| Crystal | System | Functional | Remark | E$_{seg}$(9→3), site below a dimer row, negative = favourable [eV] |
|---|---|---|---|---|
| Cl/Ge(001)-(2×1) | neutral Se atom on Ge's site, 1.28 nm² cell | rev-vdW-DF2//r2SCAN+rVV10 | r2SCAN+rVV10 missed its lab check; includes a rearrangement of the surface | -0.73 |